Q: What does AM05 give for AgAlGeO<sub>4</sub> [#82] (remark: doubtful)?
A: The orientationally averaged effective hole mass (harmonic average) is 3.583 m0.

Q: What does r2SCAN meta-GGA give for MgRuSi<sub>2</sub>O<sub>6</sub> [#12]?
A: The orientationally averaged effective hole mass (harmonic average) is 2.394 m0, the Voigt–Reuss–Hill shear modulus is 43.39 GPa, the Young's modulus (Voigt–Reuss–Hill average) is 116.2 GPa, the ν<sub>VRH</sub> is 0.339 and the isotropic aggregate V<sub>P</sub> is 6.411 km s⁻¹.

Q: What does r²SCAN+SOC give for Ge<sub>9</sub>Si [#82]?
A: The orientationally averaged effective hole mass (harmonic average) is 0.069 m0.

Q: What does r2SCAN meta-GGA give for Au2CdSiS4 [I-42m] (remark: doubtful)?
A: The orientationally averaged effective hole mass (harmonic average) is 0.280 m0.

Q: What does DFT (PBEsol) give for Hf<sub>2</sub>PtNiGe<sub>2</sub> [#160]?
A: The orientationally averaged effective hole mass (harmonic average) is 0.569 m0, the Voigt–Reuss–Hill shear modulus is 73.54 GPa, the Young's modulus (Voigt–Reuss–Hill average) is 191.1 GPa, the elastic stiffness coefficient c<sub>11</sub> is 258.4 GPa and the elastic stiffness coefficient c<sub>12</sub> is 113.3 GPa.

Task: estimate the DFT-LDA result for monoclinic HfS6TiZr [Cm].
Answer: orientationally averaged effective hole mass (harmonic average) 0.651 m0

Q: What does DFT (PBEsol) give for Rb<sub>3</sub>K<sub>3</sub>TeS<sub>2</sub>Se<sub>3</sub> [#146]?
A: The orientationally averaged effective hole mass (harmonic average) is 1.936 m0, the Voigt–Reuss–Hill shear modulus is 7.00 GPa, the Young's modulus (Voigt–Reuss–Hill average) is 18.35 GPa, the highest Gamma-point phonon wavenumber of the calculated cell is 357.4 cm⁻¹, the ΔE<sub>mix</sub> vs. P3m1 RbKTeSe and P3m1 RbKSSe is 6.710 meV atom⁻¹ and the ν<sub>VRH</sub> is 0.311.

Q: What does r2SCAN meta-GGA give for LaNbS<sub>4</sub> [#15]?
A: The orientationally averaged effective hole mass (harmonic average) is 0.509 m0.